| Compound | Case | Method | Remark | Mean length of the Bi atom's bonds to the host (in the top atomic layer) [Å] |
|---|---|---|---|---|
| Si(001)-(2×1):H | neutral Bi atom on Si's site, lateral cell size 2.36 nm² | r2SCAN+rVV10 | the dopant has lost some of that site's bonds | 2.68 |